First-principles data

Task: estimate the r²SCAN result for Ca₈Mg₂Ir in No. 12.
Answer: electrons per atom (filled shells, Ir 5d) 8.9 and band centre from the Fermi level (filled shells, Ir 5d) -1.97 eV